DFT results

HSE06-D3(BJ)//r2SCAN+rVV10 gives RuO4 adsorbed on a full inhibitor layer of trimethoxy(propyl)silane (bound by Si(nPr)(OMe)3 + H* → SiC5H13O2* + CH4O; 2.8 per nm²) on a-SiO2 with an OH site density of 4.1 sites/nm² (cell footprint 1.45 nm²) (remark: not checked against measurements; one patch of a glass that a learned potential made; the slab has a lower form) an energy change on adsorption of the intact molecule (negative if bound) of -0.38 eV.